DFT results

According to OFR2, CaInAlSe4 [I-4] (+1% biaxial strain in the (100) plane) has a calculated E_gap of 2.6 eV. At the DD-RSH-CAM level, C5H3I2N [Fmm2] (+0.75% uniaxial strain along [100]) shows a calculated E_gap of 5.4 eV. According to HSE06+D3(BJ), C6H5ClN2 [P-1] (remark: doubtful: the cell isn't fully relaxed) has a calculated E_gap of 3.5 eV. According to r²SCAN, NbW3Mo [Fmm2] (+3% uniaxial strain along [010]) has a calculated E_gap of 0.0 eV. At the GGA-PBEsol level, Ag3PSe4 [Pmn2_1] (+3% biaxial strain in the (001) plane, other dimensions held) shows a calculated E_gap of 0.2 eV. According to MN12-SX, CaS2 [Pna2_1] has a calculated E_gap of 3.4 eV. According to HSE06, MgCdZn4Se6 [P3m1] (-0.75% uniaxial strain along [1-100]) has a calculated E_gap of 2.0 eV. At the HSE06 level, BaLa2CdS5 [I4/mcm] shows a calculated E_gap of 2.1 eV. According to HSE06, Sr4PbSe5 [I4/mmm] (on the lattice of Sr4PbS5) has a calculated E_gap of 1.6 eV. At the HSE06 level, Sr3RuSe6 [R-3c] shows a calculated E_gap of 0.0 eV. At the HISS level, Mo2NbSnS8 [Amm2] shows a calculated E_gap of 0.0 eV. At the LDA level, HfTiSSe2Te [Pm] shows a calculated E_gap of 0.0 eV. According to HSE12s, CrBiS2 [C2/m] has a calculated E_gap of 0.0 eV. According to GLLB-SC, K4TlInCl6 [C2/m] (+1.5% biaxial strain in the (010) plane) has a calculated E_gap of 5.7 eV. According to LDA, ordered Mg0.25Cd0.75Te [P2_1/m] has a calculated E_gap of 0.0 eV. According to rVV10, ZrSiC2 [P3m1] (+1.5% biaxial strain in the (0001) plane) has a calculated E_gap of 0.6 eV. At the LDA level, Pt3Co2 [Cmmm] shows a calculated E_gap of 0.0 eV. According to HSE06, Ta3PdNi2 [P4/mmm] has a calculated E_gap of 0.0 eV. At the HSE06 level, IrSn2 [Fm-3m] (+1.6% biaxial strain in the (001) plane, other dimensions held) shows a calculated E_gap of 0.0 eV. When unstrained IrSn2 (Fm-3m) is measured, the band gap is 0 eV (a metal, no gap). According to HSEsol, Sr2Cu2Al [R-3m] (-2.4% biaxial strain in the (0001) plane) has a calculated E_gap of 0.0 eV. At the HSE12 level, Lu2AsTe [P6_3/mmc] (on the lattice of Sc2AsTe) shows a calculated E_gap of 0.0 eV. According to HSE06, TiPt2Al5 [P2/m] has a calculated E_gap of 0.0 eV. At the r²SCAN level, Hf2Ag5 [I4/mmm] shows a calculated E_gap of 0.0 eV. According to GGA-PBEsol, body-centered cubic Al (at 2.5 GPa) has a calculated E_gap of 0.0 eV. In experiments on Al (Fm-3m) at ambient pressure, the band gap is 0 eV (a metal, no gap). According to MGGAC, α-quartz GeO2 [P3121] (-3% uniaxial strain along [0001]) has a calculated E_gap of 4.7 eV. As measured, unstrained GeO2 (hexagonal, quartz type, P3121) has a band gap of 6.6 eV. At the HSE06 level, SrAg2GeS4 [Pmn2_1] shows a calculated E_gap of 2.5 eV. In experiments on SrAg2GeS4 (tetragonal), the band gap is 1.73 eV. At the optB88-vdW level, Ge3S4Te2 [C2/m] shows a calculated E_gap of 0.0 eV. At the HSE06 level, WO3 [P6_322] (on the lattice of TeO3) shows a calculated E_gap of 2.9 eV. In experiments on unstrained WO3 (γ, monoclinic I), the band gap is 2.6 eV (298 K). According to r²SCAN, NbCo2Ag [P4/mmm] (P4/mmm order with 33% unlike pairs) has a calculated E_gap of 0.0 eV. At the HSE06 level, LaAuO3 [Ama2] (on the lattice of LaCuO3) shows a calculated E_gap of 3.7 eV. At the HSE06 level, VCrPt6 [P4/mmm] (-1.5% biaxial strain in the (001) plane) shows a calculated E_gap of 0.0 eV. According to SOGGA, NbMnFe [Imma] (+2% uniaxial strain along [100], other dimensions held) has a calculated E_gap of 0.0 eV.